First-principles data

| Compound | Symmetry | System | Theory | Remark | Result |
|---|---|---|---|---|---|
| ε-TiO | - | Mg dopant on a Ti site (Mg_Ti) (6-fold site), 1 of 18 replaced | HSE06 | - | substitution energy 1.19 eV |
| cubic HfTiMn4 | F-43m | - | revTPSS | - | density of states within about 0.4 eV of the Fermi level 1.094 states/eV per atom; spin polarisation near the Fermi level 33.41 %; largest spin moment on one atom 1.003 μB |
| Ni2In3 | P-3m1 | (11-20) surface, 8.7 Å film | r²SCAN+rVV10 | - | work function 4.48 eV |
| MnNi6Zn | P-6m2 | neutral Zn-on-Ni antisite (site 1 of 2), 24-atom cell | PBEsol | - | density of states within about 0.4 eV of the Fermi level 1.086 states/eV per atom; spin polarisation near the Fermi level -7.29 %; net spin moment of the cell 15.22 μB; largest spin moment on one atom 2.998 μB |
| tetragonal Zr2Rh2In | P4/mbm | (1 0 0) surface plane, 7.5 Å thick | optB88-vdW | - | density of states within about 0.2 eV of the Fermi level 0.669 states/eV per atom |
| hexagonal Co3Zn | P-6m2 | (11-20) surface plane, 7.5 Å thick | HSE06 | doubtful: the cells may be in different spin or electronic states, so their differences needn't come from the stated change | work function 4.30 eV |
| tetragonal Pt5AgZn4 | P4/mmm | neutral Ag-on-Pt antisite defect (Ag_Pt) (site 3 of 3), simulation box of 40 atoms | r2SCAN | - | density of states within about 0.4 eV of the Fermi level 0.237 states/eV per atom |
| Ta2MnSe4 | P-1 | Fe substituting for Mn, 1 in 4 | PBEsol | - | density of states within about 0.4 eV of the Fermi level 0.470 states/eV per atom; spin polarisation near the Fermi level 15.73 %; net spin moment of the cell 1.065 μB; largest spin moment on one atom 3.830 μB |